When conduction electrons in Al2HfO5 (space group #63) is calculated with r2SCAN + spin-orbit coupling, the S at carrier concentration 1e+18 cm⁻³ and T = 600 K is -708 uV/K, the S at carrier concentration 1e+19 cm⁻³ and T = 600 K is -509 uV/K, the S at carrier concentration 1e+20 cm⁻³ and T = 600 K is -312 uV/K and the S at carrier concentration 1e+21 cm⁻³ and T = 600 K is -124 uV/K. When conduction electrons in LaYO2Se (space group #11) is calculated with r2SCAN + spin-orbit coupling, the S at carrier concentration 1e+18 cm⁻³ and T = 600 K is -647 uV/K, the S at carrier concentration 1e+19 cm⁻³ and T = 600 K is -449 uV/K, the S at carrier concentration 1e+20 cm⁻³ and T = 600 K is -257 uV/K and the S at carrier concentration 1e+21 cm⁻³ and T = 600 K is -106 uV/K.